Calculated properties

PET-MAD-S 1.6 (machine-learned potential) run on Cl₆KRbW [F4̄3m] (remark: doubtful: the cell and its end members may not have kept one structure) finished: ΔE_mix vs. Fm3̄m Rb₂WCl₆ and Fm3̄m K₂WCl₆ = 1.341 meV per atom